Computed values

| crystal | case | theory | remark | H − H(separated reactants) at 298 K [kJ mol⁻¹] |
|---|---|---|---|---|
| association complex formed by ScH2Br and SiH4 in the gas phase before they exchange ligands to yield ScH3 and SiH3Br | singlet spin state | PBE0-D3(BJ)//ωB97X-D3(BJ) | not checked against measurements | -42.5 |
| the reactant complex of the gas-phase protolysis NbBr5 + H2O2 → Nb(OOH)Br4 + HBr | singlet | r2SCAN-D4//ωB97X-D3(BJ) | not checked against measurements | -60.5 |
| reactant complex of the gas-phase protolysis Ti(N(CH3)2)3Cp + HCOOH → Ti(N(CH3)2)3(HCOO) + CpH | singlet spin state | PW6B95-D3(BJ)//ωB97X-D3(BJ) | not checked against measurements | -45.3 |
| post-reaction complex for the gas-phase ligand metathesis MoO2(C2H5)Cl + Zn(C2H5)2 → MoO2(C2H5)2 + Zn(C2H5)Cl | singlet spin state | ωB97M-V//ωB97X-D3(BJ) (ωB97X-V for some structures) | not checked against measurements | -107.3 |
| precursor complex for gas-phase conversion of Al(CH3)3 and HOSiH2OSiH2OH into Al(OSiH2OSiH2OH)(CH3)2 and CH4 | singlet; path: direct proton transfer from the second OH; second reactant: a molecular model of a pair of neighbouring silanols; surface modeled: silica | PBE0-D3(BJ)//ωB97X-D3(BJ) | not checked against measurements | -78.0 |
| association complex formed by TiH3I and AlH3 in the gas phase before they exchange ligands to yield TiH4 and AlH2I | singlet spin state | PW6B95-D3(BJ)//ωB97X-D3(BJ) | not checked against measurements | -198.0 |
| association complex formed by PtH3F3 and BH3 in the gas phase before they exchange ligands to yield PtH4F2 and BH2F | total spin 1 | PBE0-D3(BJ)//ωB97X-D3(BJ) | not checked against measurements; a species has a lower, rearranged form; strong spin-orbit coupling is left out | -247.8 |
| the product complex of the gas-phase ligand exchange TiHCpCl2 + AlH3 → TiH2CpCl + AlH2Cl | singlet | ωB97M-V//ωB97X-D3(BJ) | not checked against measurements | -138.7 |